DFT results

| compound | space group | functional | result | measured |
|---|---|---|---|---|
| Ga4Si3O12 | #122 | r2SCAN | crystal density 4.81 g/cm3; formation energy with respect to competing phases 51 meV per atom; cohesion energy 5.61 eV per atom | - |
| Ag6Cd3Sb4Se9S3 | #146 | r2SCAN | crystal density 6.11 g/cm3; formation energy with respect to competing phases 73 meV per atom; cohesion energy 2.78 eV per atom | - |
| LiGa6Si | #74 | r²SCAN+rVV10 | crystal density 4.50 g/cm3; formation energy with respect to competing phases 37 meV per atom; cohesion energy 3.17 eV per atom | - |
| AsP | #160 | optB86b-vdW | crystal density 4.57 g/cm3; formation energy with respect to competing phases 46 meV per atom; density of states at the Fermi level 0.07 per eV per atom | - |
| LiIrSe2 | #164 | r²SCAN+rVV10 | crystal density 8.32 g/cm3; formation energy with respect to competing phases 19 meV per atom; cohesion energy 4.40 eV per atom | - |
| ScCoC2 | #129 | r2SCAN | crystal density 5.31 g/cm3; formation energy with respect to competing phases 9 meV per atom; cohesion energy 6.34 eV per atom; density of states at the Fermi level 0.11 per eV per atom | - |
| Ca2MgTe3 | #166 | r²SCAN+rVV10 | crystal density 4.50 g/cm3; formation energy with respect to competing phases 28 meV per atom; cohesion energy 3.89 eV per atom | - |
| Zn2GaAl2 | #139 | vdW-DF-cx | crystal density 5.36 g/cm3; formation energy with respect to competing phases 24 meV per atom; density of states at the Fermi level 0.33 per eV per atom | - |
| TlMg2SbO6 | R-3 | r²SCAN+rVV10 | crystal density 6.79 g/cm3; formation energy with respect to competing phases 37 meV per atom; cohesion energy 4.59 eV per atom | - |
| PtTe4 | #12 | r²SCAN+rVV10 | crystal density 8.80 g/cm3; formation energy with respect to competing phases 94 meV per atom; cohesion energy 3.39 eV per atom; density of states at the Fermi level 0.53 per eV per atom | - |
| La2TaNbO8 | #8 | r2SCAN | crystal density 6.88 g/cm3; formation energy with respect to competing phases 19 meV per atom; cohesion energy 7.20 eV per atom | - |
| Zr(TeO3)2 | #205 | r²SCAN+rVV10 | crystal density 4.35 g/cm3; formation energy with respect to competing phases 64 meV per atom; cohesion energy 5.08 eV per atom | - |
| Be4Si2C5 | P-3m1 | r2SCAN | crystal density 2.72 g/cm3; formation energy with respect to competing phases 333 meV per atom; cohesion energy 5.63 eV per atom; density of states at the Fermi level 0.22 per eV per atom | - |
| Hf2ZrTaB4 | #6 | r2SCAN | crystal density 11.10 g/cm3; formation energy with respect to competing phases 47 meV per atom; cohesion energy 7.18 eV per atom; density of states at the Fermi level 0.36 per eV per atom | - |
| LaPtSb3 | Pbcm | r2SCAN | crystal density 8.77 g/cm3; cohesion energy 4.29 eV per atom; density of states at the Fermi level 0.283 per eV per atom | - |
| La3Ru2P2O4 | #139 | r2SCAN | crystal density 6.36 g/cm3; formation energy with respect to competing phases 84 meV per atom; cohesion energy 6.42 eV per atom; density of states at the Fermi level 0.18 per eV per atom | - |
| BaSrF4 | #141 | r2SCAN | crystal density 4.64 g/cm3; formation energy with respect to competing phases 14 meV per atom; cohesion energy 5.42 eV per atom | - |
| SrMg5Pd | Cmcm | r2SCAN | crystal density 3.12 g/cm3; formation energy with respect to competing phases 41 meV per atom; cohesion energy 2.31 eV per atom; density of states at the Fermi level 0.40 per eV per atom | - |
| Pa2TlC | R-3m | r2SCAN | crystal density 13.16 g/cm3; formation energy with respect to competing phases -7 meV per atom; cohesion energy 5.90 eV per atom; density of states at the Fermi level 1.19 per eV per atom | - |
| CdHfN2 | #166 | r²SCAN+rVV10 | crystal density 10.54 g/cm3; cohesion energy 5.43 eV per atom | - |
| LiNiF3 | #167 | r2SCAN | crystal density 3.95 g/cm3; formation energy with respect to competing phases 28 meV per atom; cohesion energy 4.37 eV per atom | - |
| NaBiTeSe | F-43m | r²SCAN+rVV10 | crystal density 6.28 g/cm3; formation energy with respect to competing phases 10 meV per atom; cohesion energy 2.95 eV per atom | - |
| nitrogen(III) fluoride | #217 | r²SCAN+rVV10 | crystal density 2.08 g/cm3; cohesion energy 2.39 eV per atom | - |
| Ba2LuAlO5 | #11 | r2SCAN | crystal density 6.54 g/cm3; formation energy with respect to competing phases -14 meV per atom; cohesion energy 6.27 eV per atom | - |
| CaRhSn2 | #63 | r2SCAN | crystal density 7.11 g/cm3; formation energy with respect to competing phases -31 meV per atom; cohesion energy 4.21 eV per atom; density of states at the Fermi level 0.35 per eV per atom | - |
| AlWO4 | #31 | PBEsol | crystal density 7.00 g/cm3; formation energy with respect to competing phases 118 meV per atom | AlWO4 (C2/m): density = 7.69 g/cm³ (single crystal) |
| Y4Rh3PtBiTe3 | #160 | r²SCAN+rVV10 | crystal density 8.65 g/cm3; formation energy with respect to competing phases 32 meV per atom; cohesion energy 5.44 eV per atom | - |
| NdHf3S6 | #141 | r²SCAN+rVV10 | crystal density 6.56 g/cm3; density of states at the Fermi level 0.308 per eV per atom | - |
| CuBS2 | Pmc21 | r2SCAN | crystal density 4.06 g/cm3; formation energy with respect to competing phases 44 meV per atom | - |
| Co2Pd3O9 | #2 | r2SCAN | crystal density 6.92 g/cm3; formation energy with respect to competing phases 35 meV per atom; cohesion energy 4.11 eV per atom | - |
| Sc3S4 | #220 | r2SCAN | crystal density 3.49 g/cm3; formation energy with respect to competing phases 209 meV per atom; cohesion energy 5.42 eV per atom; density of states at the Fermi level 0.69 per eV per atom | - |
| Cu3In | #139 | LDA | crystal density 9.68 g/cm3; formation energy with respect to competing phases 44 meV per atom; density of states at the Fermi level 0.27 per eV per atom | - |